{"formula": "SrZnAs2O7", "sg": "No. 14", "case": "conduction electrons", "xc": "r²SCAN + SOC", "Seebeck coefficient α for a doping density of 1e+18/cm³ at 900 K [μV K⁻¹]": -533, "Seebeck coefficient α for a doping density of 1e+19/cm³ at 900 K [μV K⁻¹]": -336, "Seebeck coefficient α for a doping density of 1e+20/cm³ at 900 K [μV K⁻¹]": -155}
{"formula": "VAs2O7", "sg": "No. 4", "case": "at T = 300 K", "xc": "r²SCAN+U", "phonon frequency at 50% of cumulative κ_lat (grain size 100 nm) [cm-1]": 68, "phonon frequency at 90% of cumulative κ_lat (grain size 100 nm) [cm-1]": 268}
{"formula": "Hf3O3N2", "sg": "No. 63", "xc": "r2SCAN", "ion-clamped dielectric constant": 5.01, "ionic part of the relative permittivity": 11.8, "refractive index": 2.24, "birefringence Δn": 0.207, "below-bandgap Fresnel reflectance": 0.146, "α_e [Å³ per formula unit]": 15.2}
{"formula": "lithium tellurite (Li2TeO3)", "sg": "No. 15", "xc": "r²SCAN+rVV10", "vibrational free energy at 50 K [meV per atom]": 71, "vibrational free energy at 100 K [meV per atom]": 69, "vibrational free energy at 200 K [meV per atom]": 60, "vibrational free energy at 298 K [meV per atom]": 44, "vibrational free energy at 600 K [meV per atom]": -39, "vibrational free energy at 1000 K [meV per atom]": -205}
{"formula": "TbBS3", "sg": "Pna21", "case": "at 600 K", "xc": "r2SCAN", "phonon frequency at 50% of cumulative κ_lat (grain size 100 nm) [cm-1]": 44, "phonon frequency at 90% of cumulative κ_lat (grain size 100 nm) [cm-1]": 95}
{"formula": "CuMnVO4", "sg": "No. 63", "xc": "r²SCAN+U and HSE06", "max. polar LO freq. [cm-1]": 885}
{"formula": "MgO", "sg": "P63/mmc", "case": "at 300 K", "xc": "r2SCAN", "cutoff frequency for 50% of the phonon heat transport [cm-1]": 236, "cutoff frequency for 90% of the phonon heat transport [cm-1]": 382}
{"formula": "LiP5", "sg": "No. 33", "xc": "r2SCAN", "average frequency weighted by the Li partial VDOS [cm-1]": 232, "average frequency weighted by the P partial VDOS [cm-1]": 293}